Computed values

[DFT (r2SCAN)] Zr9C2N4 (space group P-3c1), neutral N vacancy: change of the net moment by a vacancy = 0.00 μB
[DFT (r2SCAN)] Cu7Se4 (101) (space group I41/amd, tetragonal): surface energy = 0.34 J/m²
[DFT (r2SCAN)] GeRuO4 (space group Cmmm): net magnetic moment = 0.00 μB per atom
[DFT (r2SCAN)] ScRu3Al2 (space group Cmmm), (010) surface (remark: on (010), with the saddle 0.28 eV below the gas): barrier to splitting gaseous N2 in r2SCAN = 0.00 eV
[DFT (r2SCAN)] Mn2Pd9Br (space group P-4m2): shear modulus = 30 GPa, Young's modulus = 76 GPa
[r²SCAN+rVV10] Mg3Te2Se (space group Cc, monoclinic): formation energy = -1.16 eV per atom
[DFT (r2SCAN)] SrSn3Nb8O24 (space group P1, triclinic): Young's modulus = 144 GPa
[hybrid DFT (HSE06)] KInF3 (space group P21/c, monoclinic): calculated least direct gap = 4.42 eV, calculated band gap with spin-orbit coupling = 4.16 eV
[vdW-DF-cx] TaSeCl (space group P31m, trigonal): volume = 21.5 Å³ per atom
[PBEsol against the same mixture] La3AlC (space group Pm-3m, cubic), compare: mixture: energy in PBEsol above the mixture of its competing phases = 76 meV per atom
[DFT (r2SCAN)] La5Se7 (space group C2/m): calculated band gap = 0.00 eV
[DFT (r2SCAN)] Y3NiSb3 (space group P4/nmm, tetragonal): shear modulus = 40 GPa, Young's modulus = 101 GPa